compound & system & method & remark & intrinsic switching field from the maximum slope of the energy path, forward [MV/cm] & ideal coercive field from the steepest point of the switching energy profile, backward [MV/cm] \\
\hline
zinc- and tin-codoped wurtzite GaN, with 16.7% and 16.7% of cation sites occupied, respectively & zero stress, one Ga₃₂Zn₈Sn₈N₄₈ SQS supercell, coherent switching path through the planar layered-hexagonal structure & DFT (PBEsol) & the same calculation in r2SCAN+rVV10 missed its lab check; real films switch at far lower fields & 31.2 & 30.8 \\
zinc- and silicon-codoped wurtzite Al₀.₆₇Sc₀.₃₃N, with 2.08% and 2.08% of cation sites occupied, respectively & zero stress, one Al₃₀Sc₁₆SiZnN₄₈ SQS supercell, coherent switching path through the planar layered-hexagonal structure & DFT (PBEsol) & the same calculation in r2SCAN+rVV10 missed its lab check; real films switch at far lower fields & 9.1 & 8.5 \\
GaN (wurtzite), Gd content 33.3% of cation sites & film orientation (0001), biaxial strain +1%, one Ga₃₂Gd₁₆N₄₈ SQS, switching path: uniform, via layered hexagonal & DFT (r2SCAN) & the same calculation in r2SCAN+rVV10 missed its lab check; real films switch at far lower fields & 27.7 & 28.3 \\
polar orthorhombic (Pca21) HfO2 with La on 6.25% of the cation sites and compensating vacancies on 1.56% of the O sites & (111) film at +1% biaxial strain, one quasi-random Hf30La2O63 cell, uniform polarization reversal through the tetragonal structure & DFT-LDA & the same calculation in r2SCAN+rVV10 missed its lab check; real films switch at far lower fields & 12.5 & 9.4 \\